Relaxed structures from a DFT study of these cases:
- a Si dangling bond (backed by two O and one Si) with added S near the interface of SiO2 on Si(110)
- a Si dangling bond (backed by two O and one Si) near the interface of SiO2 on Si(110)

They can include metastable forms and reference structures, such as a clean host or a free molecule. Learned potentials proposed many of the starting structures, and made any amorphous part.

A periodic cell (H5O73SSi152, net moment 1 μB), relaxed in HSE06:
231
Lattice="10.8886 0 0 0 11.5491 0 -0.1241 0.8352 31.0585" pbc="T T T"
Si 1.522 4.091 0.546
Si 1.511 0.31 0.641
Si 7.931 2.163 0.659
Si 2.867 6.044 0.692
Si 7.957 6.08 0.661
Si 1.44 7.895 0.69
Si 2.731 9.863 0.734
Si 2.91 2.2 0.793
Si 8.061 9.926 0.824
Si 6.631 0.215 0.871
Si 6.674 4.133 0.878
Si 6.683 8.032 0.874
Si 0.032 4.121 2.447
Si 0.017 0.302 2.51
Si 9.511 2.205 2.454
Si 9.522 6.043 2.466
Si -0.005 7.961 2.56
Si 9.547 9.912 2.627
Si 4.072 6.042 2.71
Si 4 9.886 2.716
Si 5.346 0.255 2.793
Si 4.056 2.212 2.811
Si 5.402 4.124 2.806
Si 5.383 7.995 2.791
Si 1.299 0.289 4.517
Si 8.191 2.204 4.464
Si 1.291 4.136 4.485
Si 8.194 6.049 4.471
Si 1.303 7.971 4.53
Si 6.826 0.28 4.593
Si 2.637 2.215 4.632
Si 6.843 4.129 4.613
Si 2.657 6.051 4.565
Si 6.835 7.977 4.607
Si 2.639 9.905 4.594
Si 8.185 9.907 4.56
Si 9.507 2.209 6.426
Si 10.854 4.139 6.434
Si 9.502 6.062 6.438
Si 5.431 0.291 6.488
Si 10.859 0.286 6.458
Si 4.064 2.217 6.499
Si 5.439 4.135 6.498
Si 4.067 6.054 6.461
Si 5.433 7.981 6.497
Si 10.858 7.98 6.461
Si 4.066 9.911 6.473
Si 9.512 9.909 6.49
Si 1.354 0.289 8.37
Si 6.782 0.294 8.407
Si 2.706 2.22 8.407
Si 8.145 2.217 8.356
Si 1.344 4.142 8.359
Si 6.786 4.14 8.415
Si 2.712 6.062 8.382
Si 8.139 6.067 8.37
Si 1.356 7.987 8.361
Si 6.778 7.989 8.424
Si 2.716 9.914 8.399
Si 8.136 9.915 8.396
Si -0.01 0.293 10.29
Si 5.423 0.3 10.325
Si 4.061 2.225 10.325
Si 9.52 2.219 10.271
Si 5.428 4.144 10.331
Si -0.018 4.151 10.285
Si 4.068 6.065 10.308
Si 9.511 6.075 10.289
Si -0.009 7.995 10.272
Si 5.423 7.993 10.349
Si 4.071 9.921 10.329
Si 9.516 9.918 10.299
Si 2.691 2.234 12.231
Si 8.159 2.222 12.192
Si 6.804 4.147 12.237
Si 1.331 4.16 12.221
Si 2.712 6.071 12.223
Si 8.153 6.078 12.222
Si 1.36 8.003 12.181
Si 8.152 9.919 12.216
Si 1.346 11.844 12.219
Si 6.799 11.849 12.23
Si 6.79 8.001 12.271
Si 2.715 9.93 12.251
Si 4.077 2.242 14.126
Si 9.522 2.216 14.102
Si -0.04 4.159 14.142
Si 4.111 6.071 14.121
Si -0.01 8.002 14.074
Si 9.5 9.913 14.136
Si -0.029 11.835 14.125
Si 5.434 11.877 14.148
Si 5.466 4.144 14.17
Si 9.501 6.102 14.15
Si 5.429 8.014 14.208
Si 4.086 9.945 14.18
Si 1.418 7.982 15.921
Si 2.708 2.197 16.022
Si 8.221 2.243 16.041
Si 1.377 4.149 16.02
Si 2.751 6.032 16.018
Si 8.078 9.951 16.018
Si 1.338 11.85 16.034
Si 6.852 4.165 16.09
Si 8.148 6.17 16.081
Si 2.716 9.931 16.109
Si 6.772 11.891 16.081
Si 6.705 8.039 16.202
Si -0.015 8.157 17.729
Si 4.041 2.119 17.942
Si 4.1 5.897 17.95
Si 9.456 10.063 17.879
Si 9.638 2.349 17.951
Si 5.445 3.967 17.984
Si 0.119 4.302 17.988
Si 5.397 11.744 18.015
Si 0.003 11.896 17.966
Si 9.356 5.999 18.126
Si 5.262 7.902 18.156
Si 3.924 9.91 18.165
O 8.126 5.05 18.717
H 3.162 2.19 19.145
O 8.572 2.475 19.212
O 3.252 5.769 19.344
O 8.573 10.242 19.257
O 6.191 3.673 19.45
O 1.03 4.362 19.367
O 0.866 11.68 19.353
O 6.337 11.654 19.362
O 2.977 10.139 19.516
O 6.018 7.613 19.606
Si 7.785 3.815 19.681
S 9.266 7.286 19.941
Si 0.421 7.896 19.948
Si 1.992 5.338 20.231
Si 7.435 10.841 20.223
Si 1.641 10.635 20.316
O 1.268 6.719 20.663
O 0.749 9.315 20.667
O 6.758 9.624 21.045
Si 6.108 8.149 21.122
O 8.271 4.129 21.166
O 8.05 11.87 21.304
O 2.444 4.568 21.557
O 1.87 11.381 21.721
O 4.632 8.266 21.796
O 6.907 7.146 22.134
O 2.955 2.073 22.303
O 4.876 3.892 22.363
Si 3.282 3.636 22.543
Si 8.674 4.545 22.657
Si 7.645 0.772 22.799
O 6.55 1.949 22.794
O 9.139 6.096 22.806
Si 1.994 0.924 22.908
O 9.886 3.633 23.182
Si 8.054 7.202 23.294
O 0.615 1.605 23.406
Si 6.029 3.356 23.372
Si 4.437 8.323 23.402
O 8.392 8.792 23.447
O 7.308 4.333 23.513
O 6.962 11.084 23.541
O 8.949 1.213 23.615
O 3.206 9.275 23.773
Si 10.138 2.235 23.96
O 4.074 6.849 23.989
O 2.896 3.952 24.088
O 5.811 8.86 24.077
Si 7.218 9.653 24.199
O 2.642 11.761 24.214
H 0.391 9.158 24.597
O 0.783 10.03 24.634
O 5.332 3.246 24.836
Si 2.378 10.255 24.756
O 7.806 6.791 24.86
Si 3.885 3.757 25.361
Si 3.577 6.675 25.524
O 10.09 2.52 25.561
O 1.975 6.929 25.639
O 7.617 9.905 25.742
O 10.271 7.125 25.937
O 9.055 4.854 26.147
O 3.979 5.209 26.076
Si 8.794 6.445 26.097
O 3.285 2.649 26.349
O 2.879 10.029 26.285
H 6.685 12.232 26.262
O 4.331 7.817 26.367
Si 0.791 7.01 26.732
Si 9.457 3.413 26.753
Si 6.787 10.863 26.767
O 5.33 10.233 26.946
Si 4.075 9.257 27.057
O 8.133 2.779 27.445
O 8.124 7.013 27.448
O 1.383 1.28 27.612
O 0.88 5.739 27.694
O 1.003 8.281 27.693
Si 2.656 2.254 27.767
O 10.49 3.561 27.993
O 7.497 10.854 28.216
O 9.877 12.002 28.378
O 2.178 3.608 28.518
O 9.691 9.405 28.534
Si 0.797 4.439 28.62
O 3.871 8.891 28.623
O 3.742 1.466 28.671
O 7.364 4.936 28.734
Si 7.45 3.341 28.803
Si 7.405 6.532 28.804
Si 0.551 12.093 28.78
O 5.932 2.82 28.888
O 5.899 7.124 28.88
Si 0.365 9.157 28.871
O 1.121 10.586 28.941
Si 8.933 10.787 28.899
Si 4.756 7.987 29.639
Si 4.807 2.047 29.734
O 8.3 2.916 30.127
O 8.279 6.965 30.11
O 0.681 1.298 30.207
O 0.561 4.841 30.169
O 0.493 8.489 30.332
O 3.75 7.002 30.44
O 8.818 10.874 30.5
O 5.525 0.889 30.596
O 4.009 3.033 30.736
O 5.514 8.98 30.659
H 3.547 10.699 30.651
H 5.59 5.026 30.806

A periodic cell (H5O73SSi152, net moment 1 μB), relaxed in HSE06:
231
Lattice="10.8886 0 0 0 11.5491 0 -0.1241 0.8352 31.0585" pbc="T T T"
Si 1.525 4.099 0.538
Si 1.514 0.316 0.643
Si 7.933 2.16 0.643
Si 7.961 6.08 0.648
Si 2.866 6.05 0.692
Si 1.439 7.902 0.691
Si 2.732 9.866 0.732
Si 6.625 0.215 0.849
Si 2.912 2.204 0.783
Si 8.063 9.93 0.827
Si 6.679 4.13 0.866
Si 6.691 8.031 0.874
Si 9.511 2.187 2.445
Si 0.035 4.104 2.438
Si 0.02 0.286 2.511
Si 9.527 6.027 2.453
Si -0.004 7.947 2.56
Si 9.547 9.898 2.632
Si 4.08 6.03 2.705
Si 4.005 9.874 2.711
Si 5.352 0.242 2.782
Si 4.062 2.2 2.8
Si 5.41 4.11 2.797
Si 5.39 7.983 2.791
Si 1.306 0.261 4.516
Si 8.197 2.175 4.457
Si 1.298 4.106 4.473
Si 8.2 6.021 4.458
Si 1.31 7.944 4.528
Si 6.831 0.252 4.587
Si 2.645 2.186 4.624
Si 6.85 4.1 4.604
Si 2.664 6.023 4.559
Si 6.843 7.949 4.606
Si 2.647 9.877 4.59
Si 8.191 9.88 4.567
Si 9.515 2.166 6.419
Si -0.025 4.096 6.422
Si 9.512 6.02 6.421
Si -0.021 0.245 6.459
Si 5.441 0.247 6.487
Si 4.073 2.172 6.491
Si 5.447 4.091 6.489
Si 4.075 6.012 6.454
Si -0.021 7.939 6.458
Si 5.441 7.939 6.494
Si 4.075 9.868 6.471
Si 9.52 9.868 6.498
Si 1.357 4.084 8.343
Si 8.149 6.01 8.35
Si 1.362 0.232 8.374
Si 6.794 0.235 8.41
Si 2.718 2.159 8.401
Si 8.156 2.158 8.351
Si 6.797 4.081 8.403
Si 2.723 6.006 8.375
Si 1.367 7.933 8.358
Si 6.79 7.933 8.421
Si 2.726 9.859 8.397
Si 8.15 9.858 8.411
Si 4.075 2.145 10.318
Si 9.533 2.146 10.266
Si -0.001 4.076 10.267
Si 5.435 4.07 10.316
Si 4.084 5.998 10.297
Si 9.527 6.003 10.259
Si 0.005 7.926 10.271
Si 5.436 7.929 10.345
Si 9.529 9.846 10.321
Si 4.08 9.854 10.328
Si 0.001 11.768 10.3
Si 5.441 11.774 10.335
Si 2.711 2.127 12.228
Si 8.171 2.134 12.187
Si 1.362 4.068 12.193
Si 6.814 4.057 12.215
Si 2.727 5.991 12.209
Si 8.155 5.998 12.173
Si 1.375 7.922 12.18
Si 1.349 11.753 12.238
Si 6.817 11.756 12.249
Si 6.805 7.93 12.265
Si 2.733 9.849 12.258
Si 8.179 9.838 12.257
Si 4.105 2.092 14.12
Si 9.535 2.127 14.096
Si 5.445 4.026 14.127
Si -0.027 4.069 14.089
Si 4.142 5.99 14.095
Si 9.514 6.004 14.076
Si 0.003 7.912 14.071
Si 5.454 7.932 14.207
Si 9.514 9.814 14.205
Si 4.094 9.857 14.2
Si -0.018 11.743 14.163
Si 5.503 11.749 14.206
Si 1.458 4.055 15.902
Si 8.096 5.98 15.947
Si 1.422 7.899 15.924
Si 2.723 2.104 16.001
Si 8.237 2.119 16.037
Si 6.807 4.023 16.035
Si 2.778 5.971 15.977
Si 2.709 9.857 16.123
Si 1.299 11.755 16.114
Si 6.729 7.908 16.204
Si 8.188 9.754 16.175
Si 6.865 11.746 16.162
Si 9.559 5.834 17.731
Si -0.006 7.779 17.737
Si 0.205 4.069 17.825
Si 4.045 2.22 17.919
Si 9.656 2.212 17.938
Si 5.457 4.095 17.976
Si 4.018 5.969 17.97
Si 5.372 11.867 18.008
Si 4.017 9.974 18.113
Si -0.031 11.679 18.11
Si 5.271 7.925 18.154
Si 9.29 9.899 18.309
O 8.634 5.438 19.039
O 8.044 10.77 18.979
H 3.163 2.209 19.122
O 8.627 2.699 19.134
O 6.398 4.076 19.335
O 0.996 4.264 19.272
O 3.033 5.926 19.29
O 0.948 11.598 19.425
O 3.234 10.34 19.529
O 6.012 7.694 19.618
O 5.933 11.966 19.564
Si 7.981 4.091 19.661
Si 0.45 7.975 19.968
S 9.288 8.518 20.08
Si 1.827 5.324 20.176
Si 7.13 11.123 20.249
Si 1.875 10.654 20.358
O 0.88 6.561 20.653
O 1.269 9.182 20.657
O 6.597 9.804 21.02
Si 6.062 8.281 21.117
O 8.29 4.137 21.221
O 7.907 12.051 21.31
O 2.398 4.591 21.484
O 4.593 8.336 21.814
O 1.974 11.424 21.765
O 6.918 7.31 22.109
O 2.985 2.152 22.337
O 4.853 4.026 22.358
Si 3.261 3.733 22.524
Si 8.683 4.654 22.677
O 9.129 6.221 22.733
Si 7.598 0.912 22.837
Si 2.02 1.001 22.93
O 6.491 2.068 22.891
O 9.904 3.775 23.243
Si 8.063 7.326 23.268
O 0.616 1.69 23.362
Si 6.002 3.51 23.39
Si 4.426 8.415 23.421
O 7.298 4.468 23.517
O 8.394 8.912 23.47
O 8.947 1.347 23.575
O 6.97 11.2 23.586
O 3.206 9.371 23.816
Si 10.154 2.336 23.948
O 4.072 6.937 24.005
O 2.858 4.077 24.063
O 5.808 8.961 24.076
Si 7.212 9.757 24.222
O 2.619 11.857 24.27
H 0.386 9.237 24.628
O 0.773 10.111 24.663
O 5.296 3.419 24.85
O 7.824 6.87 24.826
Si 2.365 10.343 24.797
Si 3.825 3.868 25.354
Si 3.547 6.77 25.53
O 10.116 2.575 25.558
O 1.947 7.039 25.616
O 7.593 9.982 25.773
O 10.256 7.178 25.95
O 9.039 4.903 26.125
O 3.898 5.302 26.103
Si 8.779 6.497 26.079
H 6.664 0.755 26.316
O 3.234 2.727 26.314
O 2.86 10.112 26.328
O 4.312 7.902 26.376
Si 9.46 3.469 26.738
Si 0.781 7.067 26.73
Si 6.768 10.931 26.807
O 5.311 10.304 26.994
Si 4.055 9.329 27.089
O 8.142 2.817 27.427
O 8.09 7.047 27.428
O 1.376 1.317 27.613
Si 2.647 2.3 27.743
O 0.908 5.781 27.67
O 0.998 8.324 27.704
O 10.485 3.628 27.983
O 7.487 10.905 28.252
O 9.874 12.039 28.387
O 2.176 3.642 28.518
O 9.683 9.441 28.534
O 3.753 1.508 28.621
Si 0.804 4.49 28.608
O 3.857 8.928 28.648
O 7.361 4.96 28.724
Si 7.459 3.365 28.791
Si 7.389 6.556 28.79
Si 0.549 12.129 28.783
O 5.945 2.836 28.88
O 5.882 7.142 28.872
Si 0.355 9.194 28.882
Si 8.933 10.823 28.912
O 1.115 10.621 28.953
Si 4.746 8.005 29.643
Si 4.808 2.062 29.709
O 8.31 2.933 30.112
O 8.27 6.986 30.094
O 0.684 1.329 30.212
O 0.568 4.887 30.157
O 0.481 8.515 30.338
O 3.744 7.011 30.437
O 8.839 10.894 30.516
O 5.517 0.896 30.572
H 3.548 10.7 30.649
O 4.004 3.034 30.718
O 5.515 8.984 30.667
H 5.59 5.024 30.799

A periodic cell (H5O73SSi152, charge -1), relaxed in HSE06:
231
Lattice="10.8886 0 0 0 11.5491 0 -0.1241 0.8352 31.0585" pbc="T T T"
Si 1.508 0.315 0.642
Si 7.94 2.167 0.638
Si 1.52 4.072 0.555
Si 7.973 6.091 0.566
Si 2.86 6.028 0.69
Si 1.436 7.892 0.688
Si 2.723 9.862 0.719
Si 2.925 2.192 0.787
Si 6.689 4.143 0.836
Si 6.676 8.027 0.825
Si 8.062 9.922 0.814
Si 6.639 0.217 0.854
Si 9.508 2.197 2.447
Si 0.027 4.115 2.445
Si 9.513 6.04 2.42
Si 0.014 0.292 2.51
Si 0 7.949 2.568
Si 9.544 9.898 2.626
Si 4.067 6.038 2.708
Si 4.001 9.88 2.699
Si 5.353 0.248 2.78
Si 4.073 2.212 2.8
Si 5.418 4.13 2.776
Si 5.388 7.986 2.761
Si 8.195 6.043 4.441
Si 1.302 0.28 4.511
Si 8.186 2.195 4.455
Si 1.289 4.128 4.478
Si 1.302 7.961 4.545
Si 6.825 0.267 4.586
Si 2.642 2.209 4.616
Si 6.842 4.125 4.597
Si 2.658 6.042 4.568
Si 6.83 7.967 4.589
Si 2.643 9.893 4.584
Si 8.186 9.895 4.559
Si 9.503 2.196 6.417
Si 10.851 4.128 6.424
Si 9.5 6.053 6.417
Si 5.427 0.276 6.481
Si 10.86 0.275 6.453
Si 4.061 2.205 6.489
Si 5.437 4.125 6.485
Si 4.061 6.043 6.465
Si 5.429 7.969 6.484
Si 10.86 7.968 6.482
Si 4.059 9.897 6.473
Si 9.512 9.896 6.49
Si 8.139 2.2 8.347
Si 1.338 4.127 8.35
Si 1.347 0.275 8.373
Si 6.777 0.275 8.401
Si 2.704 2.204 8.4
Si 6.782 4.127 8.403
Si 2.707 6.048 8.389
Si 8.137 6.055 8.351
Si 1.347 7.972 8.4
Si 6.774 7.975 8.411
Si 2.709 9.898 8.405
Si 8.137 9.898 8.397
Si 4.06 2.204 10.318
Si 9.503 2.2 10.267
Si -0.028 4.132 10.27
Si 5.421 4.13 10.319
Si 4.064 6.055 10.314
Si 9.503 6.06 10.274
Si -0.012 7.977 10.331
Si 5.423 7.979 10.339
Si 4.06 9.898 10.339
Si 9.51 9.896 10.307
Si -0.022 11.823 10.293
Si 5.418 11.825 10.319
Si 2.681 2.203 12.217
Si 8.137 2.201 12.189
Si 1.338 4.143 12.19
Si 6.786 4.137 12.23
Si 2.704 6.062 12.231
Si 8.148 6.065 12.204
Si 8.157 9.897 12.23
Si 1.336 11.815 12.22
Si 6.786 11.813 12.228
Si 1.339 7.981 12.279
Si 6.781 7.988 12.267
Si 2.705 9.902 12.271
Si 4.07 2.188 14.105
Si 9.547 2.204 14.064
Si -0.021 4.145 14.102
Si 5.404 4.125 14.137
Si 9.505 6.078 14.123
Si -0.021 11.812 14.14
Si 5.418 11.823 14.143
Si 4.066 6.082 14.151
Si -0.006 7.985 14.23
Si 5.414 7.998 14.201
Si 4.029 9.902 14.234
Si 9.503 9.886 14.159
Si 1.447 4.123 15.935
Si 2.743 2.172 16.022
Si 8.251 2.215 15.99
Si 6.813 4.099 16.01
Si 8.082 6.066 15.991
Si 8.093 9.899 16.041
Si 6.844 11.876 16.006
Si 2.688 6.093 16.054
Si 1.318 11.843 16.077
Si 6.697 7.994 16.182
Si 2.666 9.9 16.201
Si 1.247 7.981 16.261
Si 0.161 4.182 17.839
Si 9.475 5.919 17.849
Si 4.116 2.199 17.925
Si 9.648 2.305 17.914
Si 5.457 4.109 17.929
Si 5.533 11.882 17.932
Si 4.043 5.984 17.967
Si 9.381 9.96 17.985
Si -0.041 11.787 18.017
Si 4.088 10.071 18.124
Si 10.605 7.947 18.169
Si 5.277 7.964 18.165
H 3.249 2.199 19.137
O 8.593 2.711 19.108
O 8.553 5.436 19.125
O 1.019 4.293 19.248
O 6.341 4.054 19.314
O 3.166 5.806 19.34
O 8.431 10.189 19.301
O 0.905 11.54 19.334
O 6.437 11.878 19.301
O 3.369 10.655 19.5
O 6.113 7.687 19.556
Si 7.909 4.062 19.699
Si 1.93 5.239 20.201
Si 7.354 10.932 20.245
Si 1.929 10.684 20.258
Si 0.479 7.948 20.43
O 1.618 9.11 20.362
O 1.103 6.493 20.764
O 6.472 9.808 20.981
Si 6.165 8.221 21.089
O 8.137 4.013 21.259
O 8.011 11.872 21.372
O 2.43 4.381 21.455
O 1.871 11.389 21.701
O 4.699 8.098 21.79
S 10.106 8.695 21.893
O 7.201 7.383 21.972
O 3.01 2.014 22.428
O 4.863 3.918 22.361
Si 3.285 3.6 22.552
O 9.219 6.038 22.605
Si 8.625 4.568 22.689
O 6.604 2.056 22.784
Si 7.589 0.795 22.863
Si 1.979 0.881 22.939
Si 8.504 7.507 23.012
O 9.793 3.577 23.208
O 0.59 1.581 23.394
Si 6.032 3.426 23.38
Si 4.402 8.269 23.368
O 8.236 9.097 23.526
O 7.264 4.441 23.585
O 3.094 9.165 23.636
O 6.734 11.235 23.632
O 8.925 1.131 23.693
H 0.306 9.431 23.931
Si 10.103 2.194 23.968
O 4.112 6.808 24.026
O 2.886 4.003 24.079
O 5.649 8.954 24.119
O 2.551 11.633 24.222
Si 7.024 9.782 24.271
O 8.205 6.967 24.616
O 0.74 9.738 24.74
Si 2.307 10.097 24.703
O 5.303 3.23 24.825
Si 3.87 3.764 25.352
O 10.115 2.509 25.57
Si 3.664 6.666 25.574
O 2.081 6.952 25.731
O 7.398 10.028 25.826
Si 8.875 6.487 25.973
O 9.03 4.868 26.058
O 4.026 5.186 26.114
O 10.38 7.069 26.061
O 2.87 9.902 26.217
O 3.235 2.659 26.329
O 4.457 7.803 26.4
H 6.487 0.799 26.46
Si 9.469 3.463 26.704
Si 0.894 7.043 26.81
Si 6.638 10.961 26.897
Si 4.047 9.215 27.08
O 5.202 10.311 27.169
O 8.056 6.997 27.298
O 8.169 2.805 27.433
O 1.38 1.273 27.632
Si 2.652 2.25 27.76
O 1.059 5.808 27.823
O 1.042 8.332 27.757
O 10.511 3.67 27.934
O 7.455 10.916 28.298
O 9.861 12.032 28.392
O 9.671 9.434 28.526
O 3.767 1.474 28.643
O 2.182 3.577 28.56
Si 0.832 4.462 28.635
O 3.778 8.786 28.631
O 7.384 4.951 28.72
Si 7.411 6.55 28.699
Si 7.478 3.359 28.782
Si 0.53 12.117 28.802
O 5.961 2.829 28.889
O 5.898 7.116 28.855
Si 0.339 9.184 28.899
Si 8.918 10.815 28.907
O 1.091 10.615 29.011
Si 4.739 7.944 29.624
Si 4.823 2.052 29.712
O 8.288 7.001 30.015
O 8.323 2.929 30.114
O 0.661 1.338 30.224
O 0.542 4.797 30.198
O 0.431 8.511 30.368
O 3.785 6.943 30.474
O 8.855 10.883 30.519
O 5.531 0.889 30.583
O 5.488 8.971 30.627
H 3.544 10.701 30.64
O 4.019 3.023 30.728
H 5.59 5.001 30.78
